DFT results

With RPA@r²SCAN, we obtain for cubic TiMo3 (Fm-3m) a formation energy from the elements of -0.09 eV per atom. Calculations on orthorhombic GePtO4 (Cmmm) with r²SCAN+rVV10 (remark: doubtful: it includes the strain energy of another functional's geometry) yield a formation energy from the elements of -1.28 eV per atom. With r²SCAN+D3(BJ), we obtain for trigonal RbCsZn2As2 (P-3m1) (remark: doubtful: it includes the strain energy of another functional's geometry) a formation energy from the elements of -0.56 eV per atom. With RPA@r²SCAN, we obtain for rhombohedral LaAu2Al (R-3m) a formation energy from the elements of -0.65 eV per atom. With BEEF-vdW, we obtain for rhombohedral Sr2AuO2Br (R-3m) a formation energy from the elements of -2.17 eV per atom. Calculations on Y2CuZnP2O2 (P-4m2) with MACE-MPA-0 (machine-learned potential) yield a formation energy from the elements of -1.87 eV per atom. Calculations on rhombohedral Pb4ZnS4Se (R3m) with PBEsol yield a formation energy from the elements of -0.39 eV per atom. With PBEsol, we obtain for tetragonal Mg4RhAg (P4/mmm) a formation energy from the elements of -0.27 eV per atom. Calculations on GeC (Ama2) with HSE06 yield a formation energy from the elements of 0.93 eV per atom. With HSE06, we obtain for orthorhombic Ga2Al2N3As (Pmm2) (remark: doubtful: it includes the strain energy of another functional's geometry) a formation energy from the elements of -0.67 eV per atom. Calculations on In2BC2 (I4/mmm) with r2SCAN yield a formation energy from the elements of 0.69 eV per atom. Calculations on orthorhombic K2VI3F (Immm) with PBEsol yield a formation energy from the elements of -1.48 eV per atom.